Formula, Space group, Method, Result
LaCa₂Ba, R3m, DFT (r2SCAN), partial DOS of Ba 5d states at E_F per eV and Ba atom 0.65; partial DOS of Ca 3d states at E_F per eV and Ca atom 0.22; partial DOS of La 5d states at E_F per eV and La atom 0.37; partial DOS of La 4f states at E_F per eV and La atom 0.024
Au₃Ca₄Ge, I4/mmm, DFT (r2SCAN), partial DOS of Ca 3d states at E_F per eV and Ca atom 0.38; partial DOS of Au 5d states at E_F per eV and Au atom 0.041; partial DOS of Ge 4s states at E_F per eV and Ge atom 0.021; partial DOS of Ge 4p states at E_F per eV and Ge atom 0.59
Ni₃Sc, P6₃/mmc, DFT (r2SCAN), partial DOS of Sc 3d states at E_F per eV and Sc atom 0.34; partial DOS of Ni 3d states at E_F per eV and Ni atom 0.82
V₇Cu₂S₁₂, P1̄, DFT (r2SCAN), partial DOS of Cu 3d states at E_F per eV and Cu atom 0.23; partial DOS of V 3d states at E_F per eV and V atom 0.34; partial DOS of S 3p states at E_F per eV and S atom 0.10